Calculated properties

Calculations on a neutral Rh vacancy (next to 4 Pt, 4 Rh and 4 V) in VRh2Pt (Ama2) (32-atom cell) with vdW-DF3-opt2 yield a mean density of states in a window of roughly ±0.4 eV centred on EF of 0.854 states/eV per atom.
Calculations on the (010) facet of Ga2PSb (#12) (3.7 Å thin film) with LDA (remark: doubtful: it includes the strain energy of another functional's geometry) yield a surface energy σ of 0.64 J/m2.
Calculations on Pd2AuAg2In2 (#12) with MACE-MPA-0 (machine-learned potential) yield a volume of 18.4 A^3/atom.
Calculations on substitutional vanadium on the Ta site in tantalum tetratelluride (#124) (1 of 8 replaced) with PBEsol+DMFT yield a maximum PM-phase persistent d-shell moment of 1.704 Bohr magnetons and a largest equal-time local magnetic moment of any d shell of 2.348 Bohr magnetons.
Calculations on AlGeP (#156) with DD-r2SCANH yield a calculated widest gap in the density of states around EF of 1.361 eV and a calculated E_LUMO − E_HOMO of 1.361 eV.
Calculations on BaCaMo2O8 (#82) with r2SCAN (remark: doubtful) yield an electron band mass of 2.43 m_e.
With HISS, we obtain for substitutional Ga on the Al site in ZrRhAl2 (#123) (1 of 16 replaced) a mean density of states in a window of roughly ±0.4 eV centred on EF of 0.416 states/eV per atom.
Calculations on AlTeBr (#2) with rev-vdW-DF2 yield a crystal density of 4.024 g/cm3, an average nearest-neighbor distance ⟨dNN⟩ of 2.419 angstrom and an average bond length from Al to its 6 closest atoms of 2.836 angstrom.
With HSE06, we obtain for AuInSb (#156) a mean density of states in a window of roughly ±0.4 eV centred on EF of 0.447 states/eV per atom.
With r2SCAN, we obtain for the (10-10) facet of Sc2Fe3Al (#194) (8.6 Å thin film) a magnetic moment per atom of 0.98 μB per atom.
Calculations on Cd2Hg3S2Te3 (#160) with Stillinger-Weber (force field) (remark: without LO-TO splitting) yield a highest optical phonon frequency at Γ of 344 1/cm.
With SevenNet-l3i5 (machine-learned potential), we obtain for Y3ZnGa2 (#123) a Hill-averaged shear modulus GH of 17.82 GPa, a VRH-averaged elastic modulus E of 48.91 GPa, a second-order elastic constant C11 of 77.54 GPa, a second-order elastic constant C12 of 56.88 GPa, a second-order elastic constant C13 of 56.50 GPa and a second-order elastic constant C33 of 78.93 GPa.
Calculations on a neutral In-site vacancy (12-fold site) in Zr4MoIn3 (#123) (relative to the pure elements, supercell of 32 atoms) with LDA (remark: doubtful: it includes the strain energy of another functional's geometry) yield an energy of formation of 2.36 eV.
With MACE-MPA-0+D3(BJ) (machine-learned potential), we obtain for Cs2MgZnAg2S4 (C222) a Hill-averaged shear modulus GH of 11.16 GPa, a VRH-averaged elastic modulus E of 28.83 GPa, a largest normal-mode wavenumber at the simulation cell's Brillouin-zone center of 333.0 1/cm, a mixing enthalpy with respect to Cmme CsMgAgS2 and Cmme CsZnAgS2 of -4.561 meV atom⁻¹, a Poisson's ratio (Voigt–Reuss–Hill average) of 0.291 and a longitudinal sound velocity vl (polycrystalline) of 2.940 km s⁻¹.
Calculations on the (100) facet of Fe3Ni2 (#53) (8.0 Å thin film) with LDA yield a workfunction of 4.82 eV.
With HSE06, we obtain for ZrFeNiSi2 (#119) a mean density of states in a window of roughly ±0.4 eV centred on EF of 0.322 states/eV per atom.